DFT results

r²SCAN predicts that ZnCd2Te3 in P3m1 has a crystal density of 5.648 g/cm³, an average nearest-neighbour interatomic distance of 2.743 Å, a cell parameter a of 4.526 Å, a length of lattice vector c of 22.31 Å and an average Zn-site bond length (4 nearest neighbors) of 2.707 Å. r2SCAN+D3(BJ) gives Pt4TeS3Se4 in Cm, No. 8 a crystal density of 8.799 g/cm³, an average nearest-neighbour interatomic distance of 2.454 Å, a cell parameter a of 10.54 Å, a unit-cell parameter b of 7.385 Å, a length of lattice vector c of 8.285 Å and a ∠(a, c) of the conventional cell of 129.4 °. r²SCAN predicts that BaZrSe3 (barium zirconium selenide) in Cmmm, No. 65 has a crystal density of 5.312 g/cm³, an average nearest-neighbour interatomic distance of 2.782 Å, a cell parameter a of 7.246 Å, a unit-cell parameter b of 15.37 Å, a length of lattice vector c of 5.227 Å and an average Se-site bond length (2 nearest neighbors) of 2.660 Å. r²SCAN gives TaPd6Sb in P4/mmm a crystal density of 12.39 g/cm³, an average nearest-neighbour interatomic distance of 2.763 Å, a cell parameter a of 5.681 Å, a length of lattice vector c of 3.907 Å and an average Ta-site bond length (12 nearest neighbors) of 2.777 Å. r²SCAN gives PbS2 in Pbcn a crystal density of 5.535 g/cm³, an average nearest-neighbour interatomic distance of 2.378 Å, a cell parameter a of 5.053 Å, a unit-cell parameter b of 8.129 Å, a length of lattice vector c of 7.926 Å and a mean separation ⟨d⟩ between sulfur and its 3 closest neighbors of 2.680 Å. r²SCAN gives ScAgGa2 in P4/mmm a crystal density of 6.934 g/cm³, an average nearest-neighbour interatomic distance of 2.904 Å, a cell parameter a of 4.152 Å, a length of lattice vector c of 4.059 Å and an average Sc-site bond length (12 nearest neighbors) of 2.914 Å. r²SCAN predicts that NiRhAl2 in P4/mmm, No. 123 has a crystal density of 7.097 g/cm³, an average nearest-neighbour interatomic distance of 2.540 Å, a cell parameter a of 4.159 Å, a length of lattice vector c of 2.915 Å and an average Rh-site bond length (14 nearest neighbors) of 2.708 Å. r²SCAN gives ScCu2AlO4 in P-3m1, No. 164 a crystal density of 4.828 g/cm³, an average nearest-neighbour interatomic distance of 1.883 Å, a cell parameter a of 3.029 Å, a length of lattice vector c of 11.39 Å and an average Al-site bond length (6 nearest neighbors) of 1.973 Å.